With r²SCAN+rVV10, we obtain for orthorhombic ClCrSe (Pmmn) a shear modulus G of 26 GPa and a Young's modulus of elasticity of 63 GPa.

Calculations on monoclinic In4MnS8Zn (Cm) with r²SCAN+rVV10 yield a shear modulus G of 20 GPa and a Young's modulus of elasticity of 51 GPa.